Simulation summary

| crystal | space group | case | functional | remark | surface energy σ [J/m2] |
|---|---|---|---|---|---|
| Li3Ba2NbN4 | C2/c | (001) surface, 9.6 Å film | optB88-vdW | doubtful: it includes the strain energy of another functional's geometry | 1.09 |
| Ti3Ni2Si4 | C2/m | (001) surface, 6.8 Å film | r²SCAN+rVV10 | - | 2.31 |
| AlB5N6 | C2 | (100) surface, 7.9 Å film | HISS | doubtful: it includes the strain energy of another functional's geometry | 2.42 |
| rhombohedral ZnNiIrSr(11-20) surface | R3m, rhombohedral | 6.3 Å film | PBEsol | - | 1.50 |
| cubic NaFr2AsBr6(110) surface | Fm-3m, cubic | 11.7 Å film | PBEsol | - | 0.15 |
| tetragonal CuRu4Ti5(101) surface | P4/m, tetragonal | 11.1 Å film | HISS | doubtful: it includes the strain energy of another functional's geometry | 3.02 |
| monoclinic Pt4Rh3Ru2(100) surface | C2/m, monoclinic | 21.8 Å film | HSE06 | doubtful: it includes the strain energy of another functional's geometry | 2.99 |
| tetragonal Cu2Pt2Y(100) surface | I4/mmm, tetragonal | 3.7 Å film | r²SCAN+SOC | doubtful: it includes the strain energy of another functional's geometry | 1.54 |
| rhombohedral Al2Cu2Ag3(11-20) surface | R3m, rhombohedral | 5.6 Å film | r²SCAN+SOC | doubtful: it includes the strain energy of another functional's geometry | 1.09 |
| tetragonal Zn4RuSc2(100) surface | P4/nmm, tetragonal | 6.7 Å film | HISS | doubtful: it includes the strain energy of another functional's geometry | 1.50 |
| rhombohedral GaZn2CuY4(11-20) surface | R-3m, rhombohedral | 4.9 Å film | HSE06 | doubtful: it includes the strain energy of another functional's geometry | 1.15 |
| TaMo6 | R-3 | (11-20) surface, 5.9 Å film | r²SCAN+SOC | doubtful: it includes the strain energy of another functional's geometry | 3.35 |
| FeCo6Ga3 | P21/m | (010) surface, 6.0 Å film | PBEsol | - | 2.02 |
| monoclinic InZnZr4(010) surface | C2/m, monoclinic | 7.8 Å film | PET-OMAD-S (machine-learned potential) | - | 1.69 |
| Mg4ZnGa | P4/mmm | (110) surface, 4.6 Å film | r²SCAN+rVV10 | - | 0.86 |
| TiAuAl | P-6m2 | (11-20) surface, 8.7 Å film | PBEsol | - | 1.85 |